Calculated properties

[rev-vdW-DF2//r2SCAN+rVV10] initially bare diamond(100), with symmetric dimers (2×1), after adsorbing 7.9 F per nm², reaction HF(g) → F(surface) + 1/2 H2(g), 1.01 nm² cell (remark: r2SCAN+rVV10 missed its lab check on metals; r2SCAN+rVV10's magnetism here may be an artefact): mean reaction energy between zero coverage and this coverage = -1.05 eV
[LAK + Boltzmann transport with a constant relaxation time] SrGa2H2 [P-3m1], r2SCAN structure (remark: the same calculation in r2SCAN missed its lab check on Hall coefficients for a constant mean free path; its Fermi surface is small, so slight doping could change this greatly; the mean Hall coefficient's sign depends on the scattering that is assumed): ordinary R_H (B ∥ a, B → 0, 295 K) = -50.3 ×10⁻¹⁰ m³/C, low-field ordinary Hall coefficient R_H at 295 K for B ∥ c = 420 ×10⁻¹⁰ m³/C, direction-averaged initial slope dρ_H/dB of the ordinary Hall resistivity at 295 K (negative if electron-like) = 106 ×10⁻¹⁰ m³/C
[RPBE ΔSCF on r2SCAN+rVV10 geometries] bare Co(0001), surface Co atom (bonded to 9 Co, and to S of the adsorbate; level with the adsorbate-free surface's top heavy atom) beside reacted MeSO3H (split into CH3O2S (on Co) and OH (on Co)), coverage 1.19 per nm² (remark: its lab check passed, but had no case like this; other products may be lower; about the mean of a spin-split line): E_B(Co 2p3/2) − E_B(substrate Co 2p3/2) = -0.06 eV
[r2SCAN] ZnSe [F-43m], 1/6[11-2](111) slip, glide set, ε_xx = ε_yy = +2% with z along the slip-plane normal (remark: not checked against measurements): unstable stacking fault energy γ_usf with relaxation only normal to the slip plane = 641 mJ/m², fractional slip displacement at the energy maximum, relaxed only along the plane normal = 0.5, maximum restoring stress, relaxation along the plane normal only = 9.01 GPa, GSFE at full slip (normal relaxation only) = 23.5 mJ/m²
[r2SCAN] monoclinic HfO2 [P21/c], C on O's site next to interstitial H, charge +3, at a 3-fold site of O, C1 symmetry, local vibrational mode: the 5th highest of 5, an asymmetric O-C-O stretch: fractional contribution of the defect's carbon atom to the kinetic energy of the mode = 0.63, normalized kinetic energy distribution (KED) weight in the mode for a neighboring O atom 1.45 Å away from the defect's C = 0.21, normalized kinetic energy distribution (KED) weight in the mode for a neighboring O atom 1.43 Å away from the defect's C = 0.11
[LAK on r2SCAN geometries] a-InGaZnO (In:Ga:Zn = 2:1:1), O atom (bonded to 2 In and 1 Ga; to 3 In and 1 Ga without the defect; 2.30 Å from the defect) at an O vacancy (charge 0; the missing O was bonded to 2 In and 1 Ga; nearest metals Ga at 1.6 Å, In at 1.9 Å, In at 2.6 Å, Zn at 2.7 Å and Zn at 2.9 Å) (remark: such values missed their lab check; a learned potential made the glass; the sign means little, as η is near 1): electric quadrupole coupling constant C_Q of the O-17 nucleus = 3.86 MHz
[r2SCAN+rVV10] 4H-polytype SiC, (000-1) surface with bilayer steps, remaining dangling bonds terminated by H, reaction F* + H* → HF(g) (recombinative desorption) at an atom of a step's edge and the lower terrace's nearest (Si-F and C-H), slab model with a 2.62 nm² lateral cell (remark: not checked against measurements; a state with two lone dangling bonds may have a lower, spin-polarized form): energy of reaction to the separated products = 5.08 eV, ΔE(ads. products), pre-desorption reaction energy = 4.75 eV, desorption energy of the gas-phase product = 0.33 eV
[LAK] BaGe [Cmcm], r2SCAN-relaxed structure, c < a < b: average Fermi velocity = 4.99 ×10⁵ m/s
[ωB97X-D3(BJ)] reactant complex of the gas-phase reaction Al(CH3CH(CH3)O)(CH3)2 + Si(OH)(CH3)(OSiH3)2 → Al(OSi(CH3)(OSiH3)2)(CH3)2 + CH3CH(CH3)OH, singlet; second reactant: a molecular model of a silanol beside a methyl; surface modeled: a low-k organosilicate: d(H–O) for the bond formed by the reaction = 1.64 Å, hydrogen-oxygen bond order from Mayer analysis for the bond that the reaction forms = 0.13
[HSE06 on r2SCAN geometries] low-density amorphous structure of InGaZnO4 at 5.53 grams per cubic centimetre, O atom (bonded to 2 In, 1 Ga and 1 Zn; 3.95 Å from the defect) at an O vacancy (charge 0; the missing O was bonded to 1 In, 1 Ga and 1 Zn; nearest metals Ga at 1.6 Å, In at 1.8 Å, Zn at 1.9 Å, Zn at 3.1 Å and Zn at 3.1 Å) (remark: such values missed their lab check; a learned potential made the glass; includes a lasting rearrangement of the glass): electric quadrupole coupling constant C_Q of the O-17 nucleus = -2.67 MHz
[ωB97M-V//r2SCAN+rVV10] amorphous SiO2 with 4.1 OH per 100 Å² of surface, tricarbonyl(1,3-cyclohexadiene)ruthenium adsorbed on a full inhibitor layer of acetic acid (bound by AcOH + OH* → C2H3O2* + H2O; 3.4 per nm²), 1.45 nm² of surface per supercell (remark: not checked against measurements; one patch of a glass that a learned potential made; the slab has a lower form): energy of molecular adsorption, with negative values meaning bound = -0.80 eV
[r2SCAN] NiAl [Pm-3m], Mo diffusion via vacancies, substitutional on the Ni site, paired with V_Ni: μ(Mo) at the transition state = 0.0 Bohr magnetons, relaxation volume at the saddle point = 11.5 Å³, shortest Mo-Al interatomic distance at the saddle point = 2.52 Å, shortest Mo-Ni interatomic distance at the saddle point = 2.83 Å
[r2SCAN+rVV10] 4-atom Au cluster on Ru(0001), with a full layer of H in fcc hollows, energetically best mounded or standing shape: min. d(Au–Au), intracluster = 2.68 Å, shortest distance to a surface H atom = 1.92 Å, Bader net charge on the supported cluster (positive = electron-deficient) = -0.16 e, m_s of the cluster (Hirshfeld, net) = 0.0 Bohr magnetons, cluster/support interaction energy with the isolated cluster kept at its adsorbed geometry (positive for attraction) = 5.95 eV
[r2SCAN+rVV10] GaN (wurtzite), Mg content 8.33% and Zr content 8.33% of cation sites, (0001)-oriented film at -2% biaxial strain, single Ga40Mg4Zr4N48 special quasirandom structure: density = 5.938 g/cm3, effective frequency of polar phonons polarized perpendicular to c = 564 cm-1, effective polar phonon frequency for E ∥ c = 508 cm-1
[transition-state theory on r2SCAN+rVV10 (no better than guessing on published processes)] bare Ru(0001) versus amorphous SiO2 with 4.1 OH per nm², initial uptake of bis(cyclopentadienyl)ruthenium after the inhibitor acetic acid (100 Pa; a layer with a one-molecule gap in each cell wherever it stays), precursor at 10 Pa (remark: this method missed its lab check on sticking probabilities; first steps on ideal surfaces, not a film's selectivity; one patch of a glass that a learned potential made; the slab has a lower form; this approach missed its lab check on selectivity; uptake on Ru(0001) is rough): log10[uptake rate on Ru(0001) / uptake rate on SiO2] at 150 °C = -3.9, log10[uptake rate on Ru(0001) / uptake rate on SiO2] at 250 °C = -3.1
[CCSD(T)//ωB97X-D3(BJ)] the gas-phase dissociation HCO → CO + H (remark: not checked against measurements): 0 K bond dissociation energy = 0.59 eV
[HSE06 (relaxed in HSE06)] interstitial chlorine in amorphous gallium zinc oxide (Ga:Zn = 1:5), Fermi energy at E_C, chemical potential set by ½Cl2 (remark: a learned potential made the glass; not checked against measurements): std. dev. of formation energy over sites, q = -1 = 0.33 eV
[r2SCAN] CaPdAl [Pbcm], r2SCAN structure, axes c < a < b: average Fermi velocity = 6.14 ×10⁵ m/s
[ωB97M-V without VV10//ωB97X-D3(BJ)] gaseous Nb(NtBu)Br3, name: tribromo(tert-butylimido)niobium: dipole moment = 3.05 D
[scalar-relativistic r2SCAN] two-atom system of uncharged S and Pd in free space, most stable electronic state found within the spin-unrestricted approach: difference between the numbers of majority- and minority-spin electrons at 0.7 Å = 0.00, difference between the numbers of majority- and minority-spin electrons at 0.8 Å = 0.00, difference between the numbers of majority- and minority-spin electrons at 0.9 Å = 2, difference between the numbers of majority- and minority-spin electrons at 1 Å = 2, difference between the numbers of majority- and minority-spin electrons at 1.1 Å = 2, difference between the numbers of majority- and minority-spin electrons at 1.2 Å = 2
[rev-vdW-DF2] the reaction SiH2I* → SiHI* + H* on Si-terminated tetragonal MoSi2(112): TS Si···H distance (bond cleavage) = 1.85 Å, ν_imag of the transition state (magnitude, slab frozen) = 332 cm-1, net Bader charge of the adsorbate at the transition state = -0.27 e, change in forward activation energy on including zero-point energy = -0.08 eV
[r2SCAN+rVV10] amorphous Al2O3 with 7.2 OH per 100 Å² of surface, reaction O-H* + MoCl5 → O-MoCl4* + HCl at a full inhibitor layer of ethanol (bound by EtOH + OH* → C2H5O* + H2O; 5.4 per nm²), 1.11 nm² of surface per supercell (remark: not checked against measurements; from a constrained structure, not a true saddle; one patch of a glass that a learned potential made; the slab has a lower form): apparent activation energy relative to the separated reactants = 0.95 eV, surface reaction barrier starting from the adsorbed state = 1.97 eV, ΔE_TS, inhibited minus uninhibited surface, each at its best site = 2.26 eV
[PBEsol ΔSCF on HSE06 geometries] a-Al2O3/a-In3GaZn2O8 stack, In atom (bonded to 6 O at 2.14 to 2.24 Å; 2.8 Å into the amorphous In3GaZn2O8 from the interface) in a stack (remark: atoms' shifts narrowly missed their lab check; one small model of the interface): In 3d chemical shift from the average binding energy in the bulk-like region of the amorphous In3GaZn2O8 = -0.14 eV, In 3d binding-energy shift in the initial-state approximation, referenced to the mean line inside the amorphous In3GaZn2O8 layer = -0.28 eV, ΔBE(In 3d) from final-state screening (vs. a-In3GaZn2O8 interior average) = 0.14 eV
[TASK] near-interfacial V_O in an amorphous Al2O3/InGaZnO4 bilayer, both layers amorphous, distance from interface 2 into the amorphous InGaZnO4: 2.5 Å (remark: one site in one model; the glass itself may hold the carrier; a nearby site is lower; a lower state of another sort isn't counted; a lower structure may be missing; the same calculation in HSE06 missed its lab check): (+2/0) charge transition level above the VBM of amorphous InGaZnO4 = 1.61 eV